{"formula": "bare tetragonal SrTiO3(001), SrO-ended", "case": "ordered monolayer of the amine C10H6F17N (R-NH2 → RNH2*, R = 1H,1H,2H,2H-perfluorodecyl), Γ = 1.65 molecules nm⁻², 1/cell", "xc": "r²SCAN+rVV10 on rev-vdW-DF2 geometries", "remark": "this kind of calculation missed its lab check; such changes were mostly too negative", "change in work function on coating (the step in the vacuum level, with no band bending) [eV]": 0.15}
{"formula": "Si(111), with one OH on each top Si atom", "case": "ordered monolayer of the silanetriol C12H28O3Si (O-H* + R-Si(OH)3 → O-Si(OH)2R* + H2O, R = dodecyl), Γ = 3.13 molecules nm⁻², 2/cell", "xc": "r²SCAN+rVV10 on rev-vdW-DF2 geometries", "remark": "this kind of calculation missed its lab check; such changes were mostly too negative; the silanes aren't cross-linked", "change in work function on coating (the step in the vacuum level, with no band bending) [eV]": 0.45}
{"formula": "uncoated θ-TaN(0001) whose outermost layer is Ta", "case": "ordered monolayer of the phosphonic acid C10H6F17O3P (R-PO(OH)2 → RPO3H* + ½ H2, R = 1H,1H,2H,2H-perfluorodecyl), Γ = 3.36 molecules nm⁻², 1/cell", "xc": "r²SCAN+rVV10 on rev-vdW-DF2 geometries", "remark": "this kind of calculation missed its lab check; such changes were mostly too negative; a packing that reacted further is lower, so the layer may not last", "change in work function on coating [eV]": -2.72}
{"formula": "bare Al(111) substrate", "case": "ordered monolayer of the phosphonic acid C12H24F3O3P (R-PO(OH)2 → RPO3H* + ½ H2, R = 12,12,12-trifluorododecyl), Γ = 4.15 molecules nm⁻², 2/cell", "xc": "rev-vdW-DF2", "remark": "this kind of calculation missed its lab check; such changes were mostly too negative; a thicker slab binds a little more weakly", "change in work function on coating [eV]": -0.28}
{"formula": "bare NiAl(110)", "case": "ordered monolayer of the amine C10H6F17N (R-NH2 → RNH2*, R = 1H,1H,2H,2H-perfluorodecyl), 3.46 molecules per nm², 2 per cell", "xc": "BEEF-vdW on rev-vdW-DF2 geometries", "remark": "this kind of calculation missed its lab check; such changes were mostly too negative", "change in work function on coating [eV]": -1.40}
{"formula": "bare MgO(100)", "case": "ordered monolayer of the thiol C4H10S (R-SH → RS* + H*, R = butyl, H* on a surface anion), 4.55 molecules per nm², 2 per cell", "xc": "rev-vdW-DF2", "remark": "this kind of calculation missed its lab check; such changes were mostly too negative; protons moved, so the layer isn't quite the equation's product", "change in work function on coating (the step in the vacuum level, with no band bending) [eV]": 0.63}
{"formula": "bare Ni(111)", "case": "ordered monolayer of the sulfonic acid C4H10O3S (R-SO3H → RSO3* + ½ H2, R = butyl), 4.81 molecules per nm², 1 per cell", "xc": "BEEF-vdW on rev-vdW-DF2 geometries", "remark": "this kind of calculation missed its lab check; such changes were mostly too negative", "change in work function on coating [eV]": -0.46}
{"formula": "clean (110) facet of RuO2", "case": "ordered monolayer of the sulfonic acid C4H10O3S (R-SO3H → RSO3* + H*, R = butyl, H* on a surface anion), Γ = 2.55 molecules nm⁻², 1/cell", "xc": "BEEF-vdW on rev-vdW-DF2 geometries", "remark": "this kind of calculation missed its lab check; r2SCAN+rVV10's magnetism here may be an artefact; such changes were mostly too negative; without spin, though the layer may be magnetic", "change in work function on coating [eV]": -0.15}
{"formula": "bare Au(111)", "case": "ordered monolayer of the carboxylic acid C7H6O2 (R-COOH → RCOO* + ½ H2, R = phenyl), 3.43 molecules per nm², 1 per cell", "xc": "r²SCAN+rVV10 on rev-vdW-DF2 geometries", "remark": "this kind of calculation missed its lab check; such changes were mostly too negative; without the herringbone reconstruction", "change in work function on coating [eV]": -0.89}
{"formula": "bare GaN(10-10)", "case": "ordered monolayer of the phosphonic acid C12H24F3O3P (R-PO(OH)2 → RPO3H* + H*, R = 12,12,12-trifluorododecyl, H* on a surface anion), 2.43 molecules per nm², 2 per cell", "xc": "rev-vdW-DF2", "remark": "this kind of calculation missed its lab check; such changes were mostly too negative; protons moved, so the layer isn't quite the equation's product", "change in work function on coating (the step in the vacuum level, with no band bending) [eV]": 0.99}
{"formula": "bare Ir(111)", "case": "ordered monolayer of the carboxylic acid C7HF5O2 (R-COOH → RCOO* + ½ H2, R = pentafluorophenyl), 2.62 molecules per nm², 1 per cell", "xc": "r²SCAN+rVV10 on rev-vdW-DF2 geometries", "remark": "this kind of calculation missed its lab check; such changes were mostly too negative", "change in work function on coating [eV]": -0.49}
{"formula": "bare rutile SnO2(110)", "case": "ordered monolayer of the phosphonic acid C6H6F9O3P (R-PO(OH)2 → RPO3H* + H*, R = 1H,1H,2H,2H-perfluorohexyl, H* on a surface anion), 2.33 molecules per nm², 1 per cell", "xc": "optB88-vdW on rev-vdW-DF2 geometries", "remark": "this kind of calculation missed its lab check; sensitive to the slab's thickness; such changes were mostly too negative; protons moved, so the layer isn't quite the equation's product", "change in work function on coating (the step in the vacuum level, with no band bending) [eV]": -0.03}
{"formula": "bare Rh(111) substrate", "case": "ordered monolayer of the thiol C11H24OS (R-SH → RS* + ½ H2, R = 11-hydroxyundecyl), Γ = 4.02 molecules nm⁻², 1/cell", "xc": "BEEF-vdW on rev-vdW-DF2 geometries", "remark": "this kind of calculation missed its lab check; such changes were mostly too negative", "change in work function on coating [eV]": -1.95}
{"formula": "4H-SiC(0001), with one OH on each top Si atom", "case": "ordered monolayer of the silanetriol C12H25F3O3Si (O-H* + R-Si(OH)3 → O-Si(OH)2R* + H2O, R = 12,12,12-trifluorododecyl), 4.88 molecules per nm², 2 per cell", "xc": "r²SCAN+rVV10 on rev-vdW-DF2 geometries", "remark": "this kind of calculation missed its lab check; on the hexagonally stacked one of this polytype's two terraces; such changes were mostly too negative; the silanes aren't cross-linked; the uncoated slab has two close forms, which differ in work function", "change in work function on coating (the step in the vacuum level, with no band bending) [eV]": 2.71}
{"formula": "bare hex-La2O3(0001)", "case": "ordered monolayer of the phosphonic acid C8H19O3P (R-PO(OH)2 → RPO3H* + H*, R = octyl, H* on a surface anion), Γ = 3.74 molecules nm⁻², 2/cell", "xc": "optB88-vdW on rev-vdW-DF2 geometries", "remark": "this kind of calculation missed its lab check; such changes were mostly too negative; protons moved, so the layer isn't quite the equation's product; includes a rearrangement of the surface", "change in work function on coating (the step in the vacuum level, with no band bending) [eV]": -0.80}
{"formula": "α-Al2O3(1-102) (hydroxylated, terminal OH 4.1/nm², bridging OH 4.1/nm²)", "case": "ordered monolayer of the aminosilane C12H29NSi (O-H* + R-SiMe2(NMe2) → O-SiMe2R* + HNMe2, R = octyl), Γ = 2.74 molecules nm⁻², 2/cell", "xc": "BEEF-vdW on rev-vdW-DF2 geometries", "remark": "this kind of calculation missed its lab check; such changes were mostly too negative", "change in work function on coating (the step in the vacuum level, with no band bending) [eV]": 0.19}
{"formula": "clean (110) facet of RuAl", "case": "ordered monolayer of the thiol C4H10S (R-SH → RS* + ½ H2, R = butyl), Γ = 3.99 molecules nm⁻², 1/cell", "xc": "r²SCAN+rVV10 on rev-vdW-DF2 geometries", "remark": "this kind of calculation missed its lab check; r2SCAN+rVV10's magnetism here may be an artefact; such changes were mostly too negative", "change in work function on coating [eV]": -1.25}
{"formula": "clean (101) facet of anatase-phase TiO2", "case": "ordered monolayer of the phosphonic acid C12H24F3O3P (R-PO(OH)2 → RPO3H* + H*, R = 12,12,12-trifluorododecyl, H* on a surface anion), Γ = 3.88 molecules nm⁻², 3/cell", "xc": "r²SCAN+rVV10 on rev-vdW-DF2 geometries", "remark": "this kind of calculation missed its lab check; such changes were mostly too negative; protons moved, so the layer isn't quite the equation's product", "change in work function on coating (the step in the vacuum level, with no band bending) [eV]": -0.39}
{"formula": "bare Cu(110) substrate", "case": "ordered monolayer of the thiol C4H10S (R-SH → RS* + ½ H2, R = butyl), Γ = 4.46 molecules nm⁻², 2/cell", "xc": "optB88-vdW on rev-vdW-DF2 geometries", "remark": "this kind of calculation missed its lab check; without the metal adatoms that real thiolates bind; such changes were mostly too negative; noisy by about 0.05 eV; a thicker slab binds a little more weakly", "change in work function on coating [eV]": -0.42}
{"formula": "clean (100) facet of TiN", "case": "ordered monolayer of the thiol C6H5F9S (R-SH → RS* + ½ H2, R = 1H,1H,2H,2H-perfluorohexyl), Γ = 3.2 molecules nm⁻², 2/cell", "xc": "optB88-vdW on rev-vdW-DF2 geometries", "remark": "this kind of calculation missed its lab check; such changes were mostly too negative; noisy by about 0.05 eV", "change in work function on coating [eV]": 2.03}